Computed values

1. ScFe3Pt3P4 [Amm2], spins ferromagnetic: GGA-PBEsol (remark: doubtful: it includes the strain energy of another functional's geometry) formation energy per atom -0.7 eV/atom
2. TaNbAsP [Imm2], -2.4% biaxial strain in the (010) plane: GGA-PBEsol electronic density of states near the Fermi level (within about 0.2 eV) 0.143 states/eV per atom, E_strain 17.52 meV per atom, average of the two in-plane principal stresses (tension taken as positive) -7.236 GPa
3. bismuth telluride (Bi2Te3), 2D sheet, +0.75% biaxial strain in its plane: LDA ionization energy 5.6 eV
4. Cd2ZnSSe2 [Cm], +1% biaxial strain in the (100) plane: GGA-PBEsol theoretical band gap Eg 0.7 eV
5. FeZn7Ge4O16 [P-1]: PBE+U cell length a 5.006 angstrom, b-axis lattice constant 6.201 angstrom, cell parameter along the c axis 10.87 angstrom
6. Cd5ZnS6 [R3], -1% biaxial strain in the (0001) plane: PBE+D3(BJ) me* 0.14 m0
7. trigonal tellurium: GGA-PBEsol cell length a 4.314 angstrom, cell parameter along the c axis 5.962 angstrom, mass density 6.616 g/cm³, nearest-neighbor distance averaged over all atoms 2.911 angstrom, shortest Te–X distance (X in the first shell) 2.911 angstrom, maximum first-shell bond length around tellurium 2.911 angstrom; vs observed: a = 4.45, c = 5.92 Å (hexagonal), density 6.25 g/cm³ (hexagonal-rhombohedral)
8. Mg4GeSiO8 [P3m1]: SevenNet-0 (machine-learned potential) volume 11 Å³ per atom
9. ScAsSe2Te, 2D sheet: MS2 (remark: doubtful) ionization energy 4.6 eV
10. Sr2RuSnO6 [C2/m], +0.5% uniaxial strain along [100]: GGA-PBEsol electronic density of states near the Fermi level (within about 0.2 eV) 0.490 states/eV per atom, electron spin polarization in an energy window around EF -99.24 %, maximum atom-resolved spin moment 1.371 μB, E_strain 0.155 meV per atom, applied uniaxial stress (σ > 0 for tension) 0.888 GPa
11. Pd3Ge [Pm-3m]: GGA-PBE ν (Hill average) 0.352, isotropic aggregate VP 4.630 km s⁻¹, vt (polycrystal) 2.210 km s⁻¹, θD from elastic constants 298.8 K
12. ordered NiSe0.25Te0.75 [P4mm]: LDA volume 19 Å³ per atom